Computed values

At the transition-state theory on optB88-vdW//r²SCAN+rVV10 level, the reaction [C3H7O]* + HfCp(NMe2)3 → NMe2* + [C3H7O]Hf(C5H5)(NMe2)2 (HfCp(NMe2)3 = (cyclopentadienyl)tris(dimethylamido)hafnium) at a full inhibitor layer of isopropanol (bound by iPrOH → C3H7O* + ½ H2; 4.0 per nm²), less one molecule per cell, on clean W(110) surface (at a gas pressure of 10 Pa, in a 1.48 nm² simulation cell) (remark: not checked against measurements; from a constrained structure, not a true saddle; the top may be a constrained point on the way into the layer; with estimated vibrations) shows a log10 of the rate constant of the reaction from the adsorbed state in s⁻¹ (250 °C) of -1.4.